Computed values

## Si3Ge:Sb (P-4m2, [Sb] = 1.9×10²⁰ cm⁻³, 1.56% of Ge sites), neutral dopants arranged periodically in an ordered alloy, fixed undoped r2SCAN cell, without spin-orbit interaction
LAK on r2SCAN geometries results
remark: the same calculation in HSE06 missed its lab check
theoretical energy gap change due to doping, between the band edges of host character: -0.031 eV

## cubic ZnS (F-43m) with Cl on 1.56% of the S sites (4.0×10²⁰ cm⁻³), periodic array of neutral dopants, at the undoped r2SCAN lattice, no spin-orbit coupling
r²SCAN results
remark: the same calculation in HSE06 missed its lab check
theoretical energy gap change due to doping, between the band edges of host character: -0.031 eV

## Ta_Sn-doped Zn2SnO4 (P4122) at 12.5% site fraction, 1.5×10²¹ Ta/cm³, periodic dopants in the neutral charge state, lattice vectors of the r2SCAN-relaxed undoped host, spin-orbit effects omitted
HSE06 on r2SCAN geometries results
remark: this method missed its lab check
theoretical energy gap change due to doping, between the band edges of host character: 0.008 eV

## As-site-doped AlAs (F-43m) with 6.8×10²⁰ Ge atoms per cm³ (3.12% of that sublattice), periodic dopants in the neutral charge state, lattice vectors of the r2SCAN-relaxed undoped host, spin-orbit effects omitted
r²SCAN results
remark: the same calculation in HSE06 missed its lab check
theoretical energy gap change due to doping, between the band edges of host character: -0.144 eV